formula; symmetry; theory; surface energy [J/m2]
orthorhombic La8TiIr24Ga15 (021); Cmm2, orthorhombic; DFT (r2SCAN); 1.73